When an O atom (neighbours Ga at 1.87 Å (which has 4 O), In at 2.03 Å (5 O), In at 2.19 Å (5 O); 2.39 Å from the defect) at an O vacancy (charge +2; the missing O was bonded to 1 In and 2 Zn; nearest metals Zn at 2.2 Å, In at 2.4 Å, Zn at 3.0 Å, Ga at 3.1 Å and Ga at 3.2 Å) in reduced-density amorphous InGaZnO₄ (ρ = 5.24 g cm⁻³) (broadening of 1 eV, energy axis shifted so the ZnO peak matches experiment) is calculated with r2SCAN with a full core hole (remark: not checked against measurements; a learned potential made the glass), the O K-edge XAS peak cross-section (1st of 2 peaks) is 0.75 Mb and the O K-edge XAS intensity at the top of peak 2 of 2 (as a cross section) is 0.81 Mb.